{"formula": "inward diffusive transport of O at the mixed Si–Ti termination of TiSi(210)", "case": "axes b < c < a, the most weakly bound atom of an adsorbed layer of 5.1 O atoms/nm² (5 per cell), with the others left on the surface, from its most stable site on the surface to that up to 2.15 Å deep", "xc": "RPBE on rescaled rev-vdW-DF2 geometries", "remark": "not checked against measurements; the saddle leads to a state with a displaced host atom", "Ea (overall, without ZPE) [eV]": 1.94}
{"formula": "amorphous gallium zinc oxide with an atomic Ga:Zn ratio of 5:1", "case": "Ga atom (bonded to 4 O; 2.57 Å from the defect) at interstitial H (charge -1; as a hydroxyl; nearest metals Ga at 2.3 Å, Ga at 2.6 Å, Ga at 2.7 Å, Zn at 3.0 Å and Ga at 3.2 Å)", "xc": "HSE06 on r²SCAN geometries", "remark": "such values missed their lab check; a learned potential made the glass; metals trap two of the electrons; includes a lasting rearrangement of the glass", "C_Q(⁷¹Ga) [MHz]": 24.8}
{"formula": "orthorhombic perovskite PbZrO₃", "sg": "Pbam", "case": "point defect Fe_Pb, on the 4g site with 4 O neighbours at a mean 2.50 Å", "xc": "r²SCAN with HSE06 band edges", "remark": "less sure for a partly filled d or f shell; the carriers may be the host's own; a charge may not be stable; the host's gap is unsure; this method missed its lab check", "(3+/2+) thermodynamic transition level above the valence band edge [eV]": 0.32, "(3+/2+) thermodynamic transition level below the conduction band edge [eV]": 3.54}
{"formula": "SiO₂", "sg": "P4₂/mnm", "case": "rutile-type structure, in tension along [001], other stresses relaxed", "xc": "DFT (r2SCAN)", "remark": "past the first instability in r2SCAN", "ε_trans along [100] at ε_axial = +32.5% [%]": -5.7}
{"formula": "β-Si3N4(0001) with 6.0 NH2 and 6.0 NH per nm²", "case": "reaction N-AlEt2* + NH3 + NH3 → N-AlEt(NH2)* + C2H6 + NH3 (co-reactant's ligand exchange; following N-H* + AlEt3 → N-AlEt2* + C2H6; the grafted Al is bonded to one N and two NH2 of the surface), 1.50 nm² cell", "xc": "HSE06-D3(BJ)//r²SCAN+rVV10", "remark": "r2SCAN+rVV10 missed its lab check on barriers; other bonds change too", "activation energy from the adsorbed state [eV]": 1.36}
{"formula": "clean Cu(111) + 4.6 I/nm²", "case": "recoil ejection of I from the surface, kick along the outward normal to the I atom, which has 3 I-Cu bonds to the surface and is outermost, 0.66 nm² cell at 0 K, one trajectory after a recoil of 3.092 eV", "xc": "r²SCAN molecular dynamics", "I height change z(24.76 fs) − z(0) [angstrom]": 0.52, "I height change z(53.92 fs) − z(0) [angstrom]": 1.05, "I height change z(88.66 fs) − z(0) [angstrom]": 1.57, "I height change z(124.53 fs) − z(0) [angstrom]": 2.00, "I height change z(178.34 fs) − z(0) [angstrom]": 2.51, "I height change z(250.08 fs) − z(0) [angstrom]": 3.04}
{"formula": "Zn2SnO4 (P4122) with Ge on 6.25% of the Sn sites (7.7×10²⁰ cm⁻³)", "case": "periodic array of neutral dopants, at the undoped r2SCAN lattice, no spin-orbit coupling", "xc": "LAK on r²SCAN geometries", "remark": "the same calculation in HSE06 missed its lab check", "calculated bandgap shift upon doping, measured between the host-like band edges [eV]": -0.018}
{"formula": "fluorinated w-ZnO(101̄0) (11.9 F/nm²)", "case": "ligand transfer F* + Sn(CH3)4 → CH3* + SnF(CH3)3, which hands CH3 to a top Zn atom (originally bonded to 4 F and 1 O), 1.34 nm² cell", "xc": "HSE06-D3(BJ)//r²SCAN+rVV10", "remark": "r2SCAN+rVV10 missed its lab check on barriers; a more strongly bound state lies off this path; the surface is metastable, as it has a lower form", "overall activation barrier including product desorption (maximum energy increase from any state to a subsequent one) [eV]": 1.05}
{"formula": "near-interface oxygen vacancy in the a-Al₂O₃/ZnO(112̄0) stack", "case": "5.5 Å into the ZnO from interface 1, at a site bonded to 4 Zn", "xc": "HISS", "remark": "one site in one model; a metastable level in HSE06; the same calculation in HSE06 missed its lab check", "+2/+1 trap level above the ZnO valence band edge [eV]": 2.47, "+1/0 trap level above the ZnO valence band edge [eV]": 1.99}
{"formula": "ring opening of Si(OH)₂O(SiH₂O), a cluster model of strained SiO₂, by H₂PO₄⁻ in aqueous solution at the Si–O bond of Si(OH)₂-O", "case": "3 further explicit waters, etchant at 1 mol/L, associative path", "xc": "PBE0-D3(BJ)/SMD//B3LYP-D4", "remark": "this method missed its lab check", "free energy of the pre-reaction complex with respect to the isolated reactants at 25 °C [kJ/mol]": -7.2, "free energy of the Si–O bond-forming transition state TS1 relative to the isolated reactants at 25 °C [kJ/mol]": 2.8, "ΔG(separated reactants → intermediate adduct) at 25 °C [kJ/mol]": -18.4, "relative free energy of TS2 at 25 °C (Si-O cleavage, separated reactants taken as zero) [kJ/mol]": -8.7, "product-complex free energy at 25 °C, referenced to the free reactants [kJ/mol]": -99.8}
{"formula": "beta-SiC", "case": "B_Si-C_Si complex, 3C polytype, charge 0, spin 1/2, about Cs symmetry, nucleus: C with 1 C at 1.68 Å and 3 Si at 1.92 to 1.93 Å, 2.55 Å from the atom with the most spin", "xc": "hybrid DFT (HSE06)", "smallest-magnitude principal value of the ¹³C hyperfine tensor [MHz]": 39.2, "A(¹³C) principal value (second largest in magnitude) [MHz]": 39.2, "principal ¹³C hyperfine coupling constant of largest magnitude [MHz]": 55.5, "core spin-polarisation contribution to the ¹³C Fermi contact term [MHz]": -4.85}
{"formula": "bare Mo(110)", "case": "band of the C-H stretch of CH bonded to two C and two Mo (the lower in wavenumber of 2 such; one mode per cell) at the reacting site after the step aniline → NHPh* + H* (aniline dissociates at a bond to H), 1.1 nm² cell", "xc": "r²SCAN+rVV10", "remark": "the product may have lower forms", "average interatomic distance in the bonds that stretch [angstrom]": 1.106, "Cartesian force constant of the bonded pair projected onto the bond axis [eV/Å²]": 27.1}